[TASK] V_O + N near the interface of a-Al2O3 on a-InGa3Zn2O8, in the amorphous InGa3Zn2O8, 1.1 Å away from interface 1 (remark: one site in one model; shallow levels aren't counted; the passivant doesn't stay bonded at the defect; includes a wider rearrangement of the stack; a more oxidized form may be more stable; its depth differs with its charge): stable charge state at the VBM of amorphous InGa3Zn2O8 = 5 e
[HSE06] substitutional N on an O site near the amorphous HfO2/amorphous InGa3Zn2O8 interface, in the amorphous InGa3Zn2O8, 2.3 Å away from interface 1 (remark: one site in one model; shallow levels aren't counted; includes a wider rearrangement of the stack; a more oxidized form may be more stable; its depth differs with its charge): stable charge state at the VBM of amorphous InGa3Zn2O8 = 5 e, defect charge state with the Fermi level at the conduction band edge of amorphous InGa3Zn2O8 = -1 e